Simulation summary

Within r2SCAN, the (010) surface plane of orthorhombic NbBC (Cmcm, orthorhombic) (slab: large) is found to have an adsorption energy E_ads of H at the r2SCAN level of -0.45 eV. Within r2SCAN, the (001) surface plane of monoclinic Nb9Ir26Zn9 (C2/m, monoclinic) (slab: large) is found to have an adsorption energy E_ads of H at the r2SCAN level of -0.29 eV. The (111) surface plane of cubic nickel digermanide (NiGe2) (Fm-3m, cubic) (slab: large) was studied in r2SCAN, where its adsorption energy E_ads of H at the r2SCAN level equals 0.13 eV, its energy of adsorption of CO (r²SCAN meta-GGA) equals -0.67 eV and its atomic hydrogen adsorption energy minus CO adsorption energy from the r²SCAN meta-GGA equals 0.79 eV. The (001) surface of Ti2ZnSb3 (P42/nmc) was studied in r2SCAN, where its adsorption energy E_ads of H at the r2SCAN level equals -0.07 eV, its energy of adsorption of CH3 (r²SCAN meta-GGA) equals 0.64 eV and its atomic hydrogen adsorption energy minus CH3 adsorption energy from the r²SCAN meta-GGA equals -0.71 eV. Within r2SCAN, the (001) surface of Cu5Si (C2/m) (slab: large) is found to have an adsorption energy E_ads of H at the r2SCAN level of 0.26 eV. Within r2SCAN, the (20-1) surface plane of monoclinic Hf2Zr6C5O4 (C2/m, monoclinic) (slab: large) is found to have an adsorption energy E_ads of H at the r2SCAN level of 0.11 eV. rhombohedral ScNi3Cu2 (R3m, rhombohedral) (slab: large) was studied in r2SCAN, where its adsorption energy E_ads of H at the r2SCAN level equals -0.84 eV. tetragonal ScNbC2 (I4_1/amd, tetragonal) (slab: large) was studied in r2SCAN (remark: −0.82 eV on another face), where its adsorption energy E_ads of H at the r2SCAN level equals -0.56 eV. Within r2SCAN, the (20-21) surface plane of hexagonal ZrIr3B4 (P6_3/m, hexagonal) is found to have an adsorption energy E_ads of H at the r2SCAN level of -0.49 eV, an adsorption energy E_ads of S at the r2SCAN level of -2.07 eV and a hydrogen adsorption energy minus sulfur adsorption energy with the r2SCAN meta-GGA functional of 1.58 eV. Within r2SCAN, the (001) surface of Ta5WCrC5 (P4/nmm) is found to have an adsorption energy E_ads of H at the r2SCAN level of -0.13 eV, an adsorption energy E_ads of S at the r2SCAN level of -0.81 eV and a hydrogen adsorption energy minus sulfur adsorption energy with the r2SCAN meta-GGA functional of 0.68 eV. Within r2SCAN, the (11-2) surface plane of monoclinic Mn2FeGaAl2 (C2/m, monoclinic) is found to have an adsorption energy E_ads of H at the r2SCAN level of -0.44 eV. Within r2SCAN, the (001) surface plane of tetragonal MgMnAl2 (P4/nmm, tetragonal) (slab: large) is found to have an adsorption energy E_ads of H at the r2SCAN level of -0.09 eV, an adsorption energy E_ads of N at the r2SCAN level of -2.35 eV and a hydrogen adsorption energy minus nitrogen adsorption energy with the r2SCAN meta-GGA functional of 2.26 eV. Within r2SCAN, the (001) surface plane of monoclinic Nb3Cu2Tl2 (P2/m, monoclinic) is found to have an adsorption energy E_ads of H at the r2SCAN level of 0.63 eV. Within r2SCAN, the (110) surface plane of cubic Fe2CoGe (F-43m, cubic) (slab: large) is found to have an adsorption energy E_ads of H at the r2SCAN level of -0.79 eV, an adsorption energy E_ads of S at the r2SCAN level of -2.40 eV and a hydrogen adsorption energy minus sulfur adsorption energy with the r2SCAN meta-GGA functional of 1.61 eV. The (001) surface of Mn2B (P4/nmm) (slab: large) was studied in r2SCAN, where its adsorption energy E_ads of H at the r2SCAN level equals -0.15 eV, its adsorption energy E_ads of Cl at the r2SCAN level equals -0.53 eV and its hydrogen adsorption energy minus chlorine adsorption energy with the r2SCAN meta-GGA functional equals 0.38 eV. The (001) surface plane of orthorhombic CsRuIrGeAs (Imm2, orthorhombic) (slab: large) was studied in r2SCAN, where its adsorption energy E_ads of H at the r2SCAN level equals -0.36 eV, its energy of adsorption of CO (r²SCAN meta-GGA) equals -1.28 eV and its atomic hydrogen adsorption energy minus CO adsorption energy from the r²SCAN meta-GGA equals 0.92 eV. Within r2SCAN, the (012) surface plane of monoclinic CoNi3Si4 (P2_1/m, monoclinic) is found to have an adsorption energy E_ads of H at the r2SCAN level of -0.73 eV, an energy of adsorption of CO (r²SCAN meta-GGA) of -1.46 eV and an atomic hydrogen adsorption energy minus CO adsorption energy from the r²SCAN meta-GGA of 0.73 eV. The (101) surface plane of orthorhombic Tb6ThSe8 (Cmmm, orthorhombic) was studied in r2SCAN, where its adsorption energy E_ads of H at the r2SCAN level equals -0.16 eV. The (001) surface plane of tetragonal HfPt5Sb2 (I4/mmm, tetragonal) (slab: large) was studied in r2SCAN, where its adsorption energy E_ads of H at the r2SCAN level equals 0.60 eV, its energy of adsorption of OH (r²SCAN meta-GGA) equals 1.03 eV and its atomic hydrogen adsorption energy minus OH adsorption energy from the r²SCAN meta-GGA equals -0.43 eV. Within r2SCAN, the (0001) surface of Zr2Ta4Al7 (R-3m) (slab: large) is found to have an adsorption energy E_ads of H at the r2SCAN level of -0.47 eV. Within r2SCAN, the (001) surface plane of tetragonal MgZr3Bi2 (P4/nmm, tetragonal) (slab: large) is found to have an adsorption energy E_ads of H at the r2SCAN level of 0.55 eV. The (100) surface plane of cubic Tm3YBi4 (Pm-3m, cubic) (slab: large) was studied in r2SCAN, where its adsorption energy E_ads of H at the r2SCAN level equals 0.77 eV, its energy of adsorption of CO (r²SCAN meta-GGA) equals -0.79 eV and its atomic hydrogen adsorption energy minus CO adsorption energy from the r²SCAN meta-GGA equals 1.55 eV. trigonal NiAu7In (P312, trigonal) (slab: large) was studied in r2SCAN (remark: −0.19 eV on another face), where its adsorption energy E_ads of H at the r2SCAN level equals 0.10 eV. The (01-15) surface plane of trigonal Ni8O7 (P-3m1, trigonal) (slab: large) was studied in r2SCAN, where its adsorption energy E_ads of H at the r2SCAN level equals -0.42 eV, its adsorption energy E_ads of S at the r2SCAN level equals -1.37 eV and its hydrogen adsorption energy minus sulfur adsorption energy with the r2SCAN meta-GGA functional equals 0.95 eV.